At the DFT (LDA) level, wurtzite GaN with 4.17% Zn and 2.08% Nb on the cation sublattice (stress-free, one quasi-random Ga45Zn2NbN48 cell) (remark: not checked against measurements) shows an ε_11^S (static, ⊥ c) of 10.16 and an ε_∥(0) for E ∥ c at fixed strain of 11.39.
At the DFT-HSE06 level, oxygen vacancy in amorphous mixed In–Ga oxide, metal ratio In:Ga = 1:1 (180-atom sample no. 2, Fermi level at the conduction band minimum, against ½O2) (remark: a learned potential made the glass; not checked against measurements) shows a formation energy of the most favorable site in the 0 charge state of 2.54 eV.